{"formula": "Li2O4S", "sg": "Cmcm, orthorhombic", "xc": "GGA-PBEsol", "hole mass (harmonic mean over directions) [m_e]": 2.243}
{"formula": "O2SnSr", "sg": "P4mm, tetragonal", "xc": "PBE+D3(BJ)", "hole mass (harmonic mean over directions) [m_e]": 0.643}
{"formula": "Cl4Zr", "sg": "P2/c, monoclinic", "xc": "GLLB-SC", "remark": "doubtful", "hole mass (harmonic mean over directions) [m_e]": 1.987}
{"formula": "InTe", "case": "sheet, +0.5% biaxial strain in its plane", "xc": "GLLB-SC", "hole mass (harmonic mean over directions) [m_e]": 2.549}
{"formula": "ordered GaP0.4As0.4Sb0.2", "sg": "Imm2, orthorhombic", "xc": "WC", "hole mass (harmonic mean over directions) [m_e]": 0.102}
{"formula": "Ge3N4", "sg": "P31c", "case": "-2.4% biaxial strain in the (0001) plane, other dimensions held", "xc": "GGA-PBEsol", "remark": "doubtful", "hole mass (harmonic mean over directions) [m_e]": 1.431}
{"formula": "CO4Si", "sg": "F-43m, cubic", "xc": "mBJ", "remark": "doubtful", "hole mass (harmonic mean over directions) [m_e]": 1.832}
{"formula": "ordered W0.75Mo0.25S1.75Te0.25", "case": "two-dimensional crystal", "xc": "GGA-PBE", "remark": "doubtful", "hole mass (harmonic mean over directions) [m_e]": 0.496}
{"formula": "4H-Si", "xc": "GGA-PBE", "hole mass (harmonic mean over directions) [m_e]": 0.282, "expt.": "Si (Fd-3m): hole mass = 0.55 m_e (density-of-states)"}
{"formula": "Ge2SbScTe5", "sg": "P3m1, trigonal", "case": "+1.5% biaxial strain parallel to (0001), zero out-of-plane strain", "xc": "GGA-PBE", "hole mass (harmonic mean over directions) [m_e]": 0.170}
{"formula": "ordered W0.75Mo0.25SeTe", "sg": "Pmm2, orthorhombic", "case": "-2% uniaxial strain parallel to [001]", "xc": "PBE+D3(BJ)", "remark": "doubtful", "hole mass (harmonic mean over directions) [m_e]": 0.571}
{"formula": "Ge9Si5", "sg": "R3m, rhombohedral", "xc": "RPBE", "hole mass (harmonic mean over directions) [m_e]": 0.129}